First-principles data

Within r2SCAN ΔSCF on r2SCAN+rVV10 geometries, a C atom (in C2H6Ga; bonded to 3 H and Ga, and to Al of the surface) of reacted GaMe3 (split into C2H6Ga (on Al and F) and CH3 (on Al)) on (0001)-oriented AlN with three-quarters of a monolayer of fluorine atoms, referenced to the topmost aluminum layer (coverage = 1.00/nm2) (remark: not checked against measurements; the slab has an unscreened polarization field; other products may be lower) is found to have a C 1s core-level shift relative to C bonded to 3 H and Ga in gas-phase GaMe3 of 0.89 eV, an initial-state contribution to the C 1s core-level shift relative to C bonded to 3 H and Ga in gaseous GaMe3 of 2.34 eV and a ΔBE_final(C 1s) vs. gas-phase GaMe3, C with 3 H and Ga neighbours of -1.45 eV. A Zn atom (bonded to 4 O; 3.10 Å from the defect) at an O vacancy (charge +2; the missing O was bonded to 1 In, 1 Ga and 2 Zn; nearest metals Zn at 1.9 Å, Zn at 2.2 Å, Ga at 2.4 Å, In at 2.6 Å and Zn at 3.1 Å) in amorphous phase of In-Ga-Zn-O with 5:1:6 cation stoichiometry was studied in LAK on r2SCAN geometries (remark: such values missed their lab check; a learned potential made the glass), where its ⁶⁷Zn quadrupolar coupling constant C_Q equals 15.7 MHz. Within HISS, an N vacancy near the interface of Si3N4 on the polar faces of Al0.25Ga0.75N (5.9 Å into the Al0.25Ga0.75N from interface 2, the N face, (000-1), of Al0.25Ga0.75N against Si3N4, at a site bonded to 2 Al + 2 Ga, Fermi level at the VBM of Al0.25Ga0.75N, against N2 molecules) (remark: one site in one model; not checked against measurements) is found to have a formation energy of the +1 charge state of 1.57 eV, a formation energy of the 0 charge state of 5.49 eV and a formation energy of the -1 charge state of 9.51 eV. An O atom (bonded to 1 In and 2 Ga at 1.86 to 2.10 Å) in a-InGaO (In:Ga = 1:2) (no defects, quench #7) was studied in HSE06 on r2SCAN geometries (remark: such values missed their lab check; a learned potential made the glass), where its ¹⁷O C_Q equals 4.71 MHz. Within PBEsol (partly with r2SCAN force constants) + T-matrix and Boltzmann transport, an As atom occupying a Te lattice site in zinc telluride (-1 charge state, 1 × 10²⁰ defects per cm³, excluding phonon scattering by free carriers) (remark: the same calculation in r2SCAN missed its lab check on dopants that give free carriers) is found to have a mean rate of pure mass-difference scattering of phonons by defects at 0.5 THz of 0.016 ns⁻¹, a mean rate of pure mass-difference scattering of phonons by defects at 1 THz of 0.36 ns⁻¹, a mean rate of pure mass-difference scattering of phonons by defects at 1.5 THz of 3.8 ns⁻¹ and a mean rate of pure mass-difference scattering of phonons by defects at 2 THz of 7.2 ns⁻¹. Within harmonic transition-state theory on optB88-vdW//rev-vdW-DF2, the surface step Co(CO)4(ads) → Co(CO)3(ads) + CO(ads) on Al/Co-terminated CoAl(110) with a preadsorbed H coverage of 4.4 nm⁻² (slab cell with a surface area of 0.91 nm²) (remark: the same calculation in rev-vdW-DF2 missed its lab check on clean surfaces' barriers; may be too fast, as any rise to the separated fragments isn't counted) is found to have a log10 of the probability of reaction per impinging gas molecule at 300 °C, provided the layer does not block it of 0.0. Within r2SCAN+rVV10, FE HfO2(111) (Pca2_1) between (111)-oriented nickel plates with no voltage across them (single-domain film of 6 cation layers, sharp interfaces, fcc Ni electrodes strained to the film lattice, P relative to cubic fluorite) (remark: not checked against measurements) is found to have a mid-film out-of-plane polarization as a fraction of the bulk value of 100 %. Within r2SCAN, silicon at a Σ = 27 (115)[1-10] symmetrical tilt boundary in an fcc copper bicrystal (substitutional at the most open Cu site, one solute per 1.00 nm²) (remark: this method missed its lab check) is found to have a segregation energy ΔE_seg from a bulk Cu substitutional site (negative if bound) of 0.17 eV. Within r2SCAN, a Zn atom (bonded to 4 O; 2.70 Å from the defect) at interstitial H (charge -1; as a hydroxyl; nearest metals Zn at 2.3 Å, Zn at 2.5 Å, Zn at 2.7 Å, In at 2.7 Å and In at 2.7 Å) in a-InZnO (In:Zn = 1:3) (remark: not checked against measurements; a learned potential made the glass; it may ionize in a larger cell; metals trap two of the electrons, and in HSE06 such forms are almost never as stable as charge +1; without the cell's charged background, about 0.2 eV higher per unit of positive charge; with the core hole its sign may differ) is found to have a Zn 1s XPS binding energy shift (initial-state approximation) referenced to the mean of all Zn sites in the defect-free film of -0.16 eV and a defect-induced initial-state shift in the Zn 1s binding energy of the same atom of -0.30 eV. Within r2SCAN with a full core hole, an O atom (neighbours Zn at 2.02 Å (which has 5 O), Zn at 2.13 Å (5 O), In at 2.17 Å (5 O), In at 2.19 Å (5 O); 2.45 Å from the defect) at an O vacancy (charge 0; the missing O was bonded to 2 In and 3 Zn; nearest metals Zn at 2.0 Å, In at 2.0 Å, Zn at 2.1 Å, In at 2.2 Å and Zn at 2.5 Å) in a-InZnO (In:Zn = 1:2) (1 eV line broadening, absolute energy scale set by the measured peak of ZnO) (remark: such values missed their lab check; a learned potential made the glass; it may ionize in a larger cell) is found to have an O K-edge absorption onset at a cross section of 0.25 Mb of 531.35 eV, an E_centroid (O K-edge XAS, 528–548 eV) of 538.52 eV, an O K-edge XANES peak energy (peak 1 of 2) of 533.4 eV and an O K-edge photoabsorption peak location (no. 2 of 2) of 541.2 eV. An O atom (bonded to 2 Si at 1.61 to 1.65 Å with an angle of 148°; 2.2 Å from the defect's centre; 1.1 Å into the amorphous SiO2 from the Si/SiO2 interface at the channel's upper face) at an O vacancy (charge 0; 0.1 Å into the amorphous SiO2 from the Si/SiO2 interface at the channel's upper face) in a stack of (001) silicon with ZrO2 over an interlayer of SiO2 was studied in HSE06 ΔSCF (remark: atoms' shifts narrowly missed their lab check; one small model of the interface), where its shift in the oxygen 1s binding energy from its average in the interior of the amorphous SiO2 on the channel's upper face in the structure without the defect equals -0.57 eV. The band of the antisymmetric C-H stretch of CH3 bonded to Al (4 modes per cell) at the reacting site after the step O-SiMe3* + AlMe3 → O-AlMe2* + SiMe4 (earlier: SiMe3(NMe2) binds at O-H and loses NMe2 as HNMe2) on hydroxylated α-Al2O3(0001), with 15.3 bridging OH per nm² (1.4 nm² cell) was studied in PBEsol (remark: such values missed their lab check in r2SCAN+rVV10; the product may have lower forms), where its harmonic freq. (intensity-weighted avg.) equals 3004 cm⁻¹. A surface Ta atom (bonded to H and 10 Ta; level with the adsorbate-free surface's top heavy atom; one of 2 alike) beside reacted SiHCl3 (split into ClSi (on Ta), H (on Ta) and 2 × Cl (on Ta)) on bare Ta(110) (coverage 0.81 per nm²) was studied in r2SCAN on r2SCAN+rVV10 geometries (remark: other products may be lower), where its net Bader charge of the tantalum atom in the ground state equals 0.09 e, its Q_Bader of Ta (final state, incl. core-hole charge) equals -0.60 e and its spread of the Ta 4f7/2 initial-state shifts across like atoms (highest minus lowest) equals 0.17 eV. the reaction Al(CH3)2Cl* → Al(CH3)2* + Cl* on Al-terminated θ-CuAl2(001) precovered with 2.2 hfac per nm² (1.83 nm² cell, hfac: hexafluoroacetylacetonate) was studied in harmonic transition-state theory on optB88-vdW//rev-vdW-DF2 (remark: the same calculation in rev-vdW-DF2 missed its lab check on clean surfaces' barriers; the layer rearranges into a lower form than its reference; the layer has a lower arrangement that the search missed; the surface itself rearranges; counts from the reactant's rearranged layer; the top may be too high, as its layer is in a higher form than the reactant's; the search may have missed a lower arrangement of the layer; may be too fast, as any rise to the separated fragments isn't counted), where its log₁₀ of the forward rate constant kf (s⁻¹) at 200 °C equals 7.3, its log₁₀ of the forward rate constant kf (s⁻¹) at 300 °C equals 8.3 and its log₁₀ of the forward rate constant kf (s⁻¹) at 400 °C equals 9.0. Within r2SCAN, scandium trialuminide (Pm-3m) (L12-ordered, fully relaxed [221] tensile test) is found to have a σ_true (tension, ε = 15%) of 12.3 GPa, a σ_true (tension, ε = 17.5%) of 12.6 GPa, a σ_true (tension, ε = 20%) of 12.5 GPa and a σ_true (tension, ε = 22.5%) of 3.96 GPa. Within r2SCAN+rVV10, one Kr atom in amorphous HfAl2O5 network (at rest in the lowest-energy site of one cell, centered 2.19 Å from the nearest atom of the pristine glass, shortest contact Kr–O 2.75 Å) (remark: a learned potential made the glass) is found to have a highest harmonic frequency from the guest-only partial Hessian of 160 cm⁻¹, a 2nd highest harmonic frequency of the guest (host atoms fixed) of 150 cm⁻¹ and a 3rd highest harmonic frequency of the guest (host atoms fixed) of 80 cm⁻¹. Within LC-ωPBE-D3(BJ)/SMD//B3LYP-D4, aqueous-phase scission of the silicon–germanium bond in Si(SiH3)2(OH)-GeH3 (a molecular model for SiGe) by the HF2⁻ ion (3 extra explicit H2O, [etchant] = 1 M, associative pathway) (remark: this method missed its lab check; ωB97M-V's barriers for Ge and SiGe are far above those from measured etch rates) is found to have a maximum Gibbs energy rise from the reactants or any minimum to a later transition state at 25 °C of 67.4 kJ/mol and a log₁₀(k_TST/s⁻¹) per bond (25 °C, [etchant] = 1 M) of 1.0. a short-circuited Au(001)/PbZr0.5Ti0.5O3(001)/Au(001) capacitor with a tetragonal P4mm film (17 cation planes thick, ending in PbO, ordered alloy, fcc Au strained to fit the film, abrupt single-domain model) was studied in RPBE on r2SCAN+rVV10 geometries (remark: the same calculation in r2SCAN+rVV10 missed its lab check; includes any change in the interface's bonding), where its change in electron barrier height on polarisation reversal (pointing away from the electrode minus towards it) equals 1.13 eV. Within HSE06, interstitial H near the amorphous SiO2/β-Ga2O3(-201) interface (1.6 Å deep in the amorphous SiO2 measured from interface #2, number of bonds: 1 to O for charge +1 e, 1 to Ga for charge -1 e) (remark: one site in one model; the H stays a proton, with its electrons on the stack's own atoms) is found to have a net spin magnetic moment in charge state 0 of 1 μ_B, a minimum bond length at the H atom (H–O bond), charge state 0 of 1.038 angstrom, an IAO atomic charge of H for the defect in charge state 0 of 0.33 e and a largest Hirshfeld atomic magnetic moment, on Ga, in charge state 0 of 0.42 μ_B. Within r2SCAN, the F-S pair (F_N–S_N) in gallium nitride (spin state with total moment 0 μB for defect charge +3 and 1 μB for defect charge +2, metastable form of the defect at charge +3) (remark: one charge is never the lowest (negative U); the pair isn't bound at some charges) is found to have a generalised configuration coordinate offset ΔQ between the +3 and +2 charge states of 4.10 amu^½ Å and a maximum displacement of any atom between the q = +3 and q = +2 geometries of 0.60 angstrom. Vacancy-mediated migration of Cr in nickel monoaluminide (Pm-3m) (substitutional on the Al site, paired with an Al vacancy, chemical potentials limited by the elemental phases or spontaneous vacancy formation, competing compounds neglected) was studied in r2SCAN (remark: this method missed its lab check; diffusion in real samples may be far faster), where its activation energy of diffusion with equilibrium vacancies, Ni-rich equals 3.21 eV and its activation energy of diffusion with equilibrium vacancies, Al-rich equals 4.27 eV. A Sb atom occupying an Y lattice site in cubic yttrium oxide (Ia-3) (Y sublattice position coordinated by 6 O atoms, mean separation 2.28 Å, total spin magnetization 0 μB (charge state 0), 1 μB (charge state -1), metastable state of the 0 defect) was studied in r2SCAN (remark: one charge is never the lowest (negative U); one vibration describes it poorly; from an extrapolated curve; such values missed their lab check), where its Huang-Rhys parameter for charge state -1, from the relaxed geometry of charge state 0 equals 88. Vacancy-mediated migration of Co in Ru2Al3 (I4/mmm) (on the Ru sublattice, in a pair with one Ru vacancy) was studied in RPBE on r2SCAN geometries (remark: the same calculation in r2SCAN missed its lab check; an upper bound), where its activation energy for diffusion with a frozen-in vacancy concentration equals 2.87 eV. Within r2SCAN, an O atom (bonded to 3 Ga; 3.73 Å from the defect) at an O vacancy (charge +2; the missing O was bonded to 4 Ga; nearest metals Ga at 2.2 Å, Ga at 2.3 Å, Ga at 3.1 Å, Ga at 3.1 Å and Ga at 3.1 Å) in a-InGaO (In:Ga = 1:5) (remark: not checked against measurements; a learned potential made the glass; includes a lasting rearrangement of the glass; without the cell's charged background, about 0.2 eV higher per unit of positive charge; with the core hole its sign may differ) is found to have an O 1s XPS binding energy shift (initial-state approximation) referenced to the mean of all O sites in the defect-free film of -0.38 eV and a defect-induced initial-state shift in the O 1s binding energy of the same atom of -0.16 eV.